free-standing (-111) slab of monoclinic (P21/c) Hf0.5Zr0.5O2 with 6 cation layers, Hf and Zr in alternate planes, bare, doped with 1 N for O and 1 F for O per 44 Å² cell, dopants in the middle layers | r2SCAN+rVV10 (remark: not checked against measurements) | solution energy of N taking up HF and NH3 and giving off H2O: 1.709 eV per N | size of the change in the vacuum-level discontinuity caused by doping: 0.15 eV
free-standing ZrO2 slab (parent phase: polar orthorhombic Pca21, orientation: (111), cation layers: 6), polar axis c, with 1 × (OH⁻ added on the positive face and H⁺ added on the negative face), doped with 2 N for O and 1 O vacancy per 46 Å² cell, dopants in the middle layers | r2SCAN on r2SCAN+rVV10 geometries (remark: not checked against measurements; the doped film is only metastable) | energy to dissolve nitrogen, consuming NH3 and producing H2O: 3.053 eV per N